DFT results

Formula, Space group, Case, Method, Lateral strain ε_lat normal to the plane containing the load axis and [2-1-10] at 15% longitudinal tensile strain [%], Lateral strain ε_lat normal to the plane containing the load axis and [2-1-10] at 17.5% longitudinal tensile strain [%], Lateral strain ε_lat normal to the plane containing the load axis and [2-1-10] at 20% longitudinal tensile strain [%], Lateral strain ε_lat normal to the plane containing the load axis and [2-1-10] at 22.5% longitudinal tensile strain [%]
silicon, P6_3/mmc, "hexagonal-diamond structure, in tension along [0001], other stresses relaxed", r2SCAN, -1.2, -1.4, -1.5, -1.5